Calculated properties

tetragonal Rb2Cd2F4BrCl (I4mm) by GGA-PBEsol → static dielectric constant 5.6
KZnAuSe2 (Cmme) by r²SCAN → static dielectric constant 13.6
Rb2OsO2F4 (C2/m), +2.25% shear strain between [010] and [100] by r²SCAN+D3(BJ)-ATM → static dielectric constant 7.0
tetragonal FrNa2AsS4 (I-42m), (100) plane strained biaxially by +0.75% by GGA-PBEsol → static dielectric constant 7.5
MgZn3Hg2O6 (Pm) by GGA-PBEsol (remark: doubtful) → static dielectric constant 17.6
monoclinic Cs4AuCuAs2 (C2/m), external pressure of 8 GPa by r²SCAN (remark: doubtful) → static dielectric constant 11.4
monoclinic CaHfGeO5 (C2/c) by GGA-PBEsol → static dielectric constant 25.4
monoclinic SrPb5Te6 (C2/m) by GGA-PBEsol (remark: doubtful) → static dielectric constant 93.1
tetragonal CdBe4SSe4 (I-4m2) by GGA-PBEsol → static dielectric constant 8.9
tetragonal LiBrF4 (I-4) by GGA-PBEsol → static dielectric constant 4.7
tetragonal Al4N3P (I-42m) by GGA-PBEsol (remark: doubtful) → static dielectric constant 10.5
orthorhombic RbKAlF5 (Pmmm) by r²SCAN+D3(BJ)-ATM → static dielectric constant 4.9
tetragonal Al4PAs3 (P-4m2) by GGA-PBEsol → static dielectric constant 11.3
YIn2ScO6 (P1) by GGA-PBEsol → static dielectric constant 14.5
monoclinic RaCaBr4 (C2/m) by GGA-PBEsol → static dielectric constant 15.5
MgLa2SiO6 (I4/m), -1.2% biaxial strain in the (001) plane by r²SCAN → static dielectric constant 23.3
trigonal CsLiPtF6 (P312) by GGA-PBEsol → static dielectric constant 5.3
K2Li2SnTe4 (Fmm2), +1.2% biaxial strain in the (001) plane by GGA-PBEsol (remark: doubtful) → static dielectric constant 11.1
Sc2S3 (Fddd) by GGA-PBEsol (remark: doubtful) → static dielectric constant 21.8
monoclinic SiO2 (P2_1), external pressure of 4 GPa by GGA-PBEsol → static dielectric constant 4.4 [measured: SiO2 (amorphous) at ambient pressure: static permittivity = 3.9 (298 K)]
cubic Cs2KAlCl6 (Fm-3m) by GGA-PBEsol → static dielectric constant 8.5
rhombohedral Ba4MgTe5 (R-3m) by r²SCAN → static dielectric constant 16.7
KCa2TaO5 (Immm) by r²SCAN → static dielectric constant 22.0
rhombohedral Be2CdZn2Se5 (R3m) by GGA-PBEsol → static dielectric constant 9.8
SrZnO2 (R-3m) by GGA-PBEsol → static dielectric constant 42.8
tetragonal CaCu2SiSe4 (I-42m) by r²SCAN → static dielectric constant 10.3
Li2CdBr4 (P-42m) by r²SCAN+D3(BJ)-ATM → static dielectric constant 5.3
cubic RhAsSe (P2_13), external pressure of 5 GPa by GGA-PBEsol → static dielectric constant 25.4
LuScV2O8 (I-4) by r²SCAN+D3(BJ)-ATM → static dielectric constant 19.6
CsMgN3O6 (R3) by r²SCAN+D4 → static dielectric constant 6.1
Rb2MgSnSe4 (I-4) by GGA-PBEsol → static dielectric constant 11.0
tetragonal In4AlP5 (I-4m2) by GGA-PBEsol (remark: doubtful) → static dielectric constant 13.3